| Compound | Space group | Case | Method | Result |
|---|---|---|---|---|
| (20-1)-oriented Ga16Te8Se31S surface | Cm | - | r2SCAN meta-GGA | surface energy γ 0.23 J/m² |
| Mg2CdZn2Se5 | Imm2 | - | r2SCAN+rVV10 | calculated band gap 1.95 eV |
| Na2HgPb | Cmcm | - | r2SCAN+rVV10 | total magnetic moment per atom 0.00 μB per atom |
| Sr9Ca17SnO27 | R3m | - | r2SCAN meta-GGA | total magnetic moment per atom 0.00 μB per atom |
| ThGeSe | I4/mmm | - | r2SCAN meta-GGA | G 56 GPa; E-modulus 140 GPa |
| Y16CuW7O48 | P1 | - | r2SCAN meta-GGA | cell volume per atom 12.9 Å³/atom |
| Sc3Fe7B2 | R-3m | (10-14) surface | r2SCAN meta-GGA | work function 3.63 eV |
| Li2HfSe3 | C2/m | - | r2SCAN+rVV10 | cell volume per atom 20.2 Å³/atom |